formula & space group & case & functional & remark & result \\
\hline
amorphous Ga-Zn oxide (Ga:Zn = 2:1) & - & Ga atom (bonded to 5 O; 3.66 Å from the defect) at an O vacancy holding one H (charge -1; as H on metal; the missing O was bonded to 2 Ga and 1 Zn; nearest metals Zn at 1.8 Å, Ga at 1.8 Å, Ga at 2.4 Å, Ga at 3.0 Å and Ga at 3.2 Å) & HSE06 on r2SCAN geometries & such values missed their lab check; a learned potential made the glass; it may ionize in a larger cell; metals trap two of the electrons & C_Q(⁷¹Ga) 31.0 MHz \\
V_O + H near the interface of a-HfO2 on a-SiO2 (model 2) & - & 0.3 Å into the a-HfO2 from interface 1 & HISS & one site in one model; shallow levels aren't counted; the passivant doesn't stay bonded at the defect & energetically favored charge state with the Fermi level at the top of the valence band of amorphous HfO2 3 e; stable charge state at the CBM of amorphous HfO2 -1 e \\
Ir interstitial in a-GeS2 & - & electron chemical potential at midgap & DD-PBE0 on r2SCAN geometries & not checked against measurements; a learned potential made the glass; no lower charge was tried; the guest binds to a flaw of the glass in some cells & preferred charge state -1 e \\
AlH2F adsorbed on Al-terminated NiAl(100) & - & - & optB88-vdW//rev-vdW-DF2 & the same calculation in rev-vdW-DF2 missed its lab check & ΔE_ads (negative for stable adsorption) -2.57 eV; E_form (ref. Al(s), HF(g), H2(g)) -3.24 eV \\
beta-Si3N4 & P63/m & Ag on Si's site, charge +1, spin 2, about Cs symmetry, nucleus: N with 2 Si at 1.71 Å and 1 Ag at 2.05 Å, 3.08 Å from the atom with the most spin & HSE06 & the ground state is unsure & ¹⁴N principal hyperfine coupling constant (smallest in magnitude) -0.17 MHz; ¹⁴N principal hyperfine coupling constant (middle by magnitude) 1.55 MHz; ¹⁴N HFC tensor principal value of greatest magnitude 19.0 MHz; core contribution to A_iso(¹⁴N) -7.03 MHz \\
O adsorbed on clean Ta(110), coverage 9.8 nm⁻² & - & reaction H2O(g) → O(surface) + H2(g), A = 0.92 nm² per surface cell & rev-vdW-DF2//r2SCAN+rVV10 & r2SCAN+rVV10 missed its lab check & coverage-averaged reaction energy, 0 → this coverage -2.46 eV \\
the aqueous cleavage of the Si-N bond of SiF3-NHSi(CH3)3 (a cluster model of SiCN) by water & - & 3 further explicit waters, in pure water, associative path & ωB97M-V/SMD//B3LYP-D4 & this method missed its lab check; no saddle was found, so a constrained structure stands in for it & electronic energy of the fourth transition structure (breaking of the Si–N bond) measured from the reactants at infinite separation -37.4 kJ mol⁻¹ \\
monoclinic ZrO2 & - & chlorine on the oxygen site paired with fluorine on the oxygen site, charge -1, spin 1/2, on the O site with 3 Zr at a mean 2.09 Å and the O site with 3 Zr at a mean 2.09 Å, about C1 symmetry, nucleus: Zr with 6 O at 2.09 to 2.37 Å and 1 Cl at 2.49 Å, with the most spin & PBEsol on HSE06 geometries & hardly checked against measurements for such a metal; this charge is never the stable one; much of the isotropic part may be the PAW potential's error; the isotropic part is numerically unsure by about 3 MHz; the orbital term is left out, and may be large; the isotropic part lacks core polarization & isotropic component of the ⁹¹Zr hyperfine tensor 26.8 MHz \\